Simulation summary

| formula | case | method | length of the defect's H-Ge bond [angstrom] |
|---|---|---|---|
| AlN (aluminum nitride) | Ge-H pair (Ge_Al–Hᵢ), Cs-symmetric defect, net charge 0 | HSE06 at r2SCAN's lattice | 1.723 |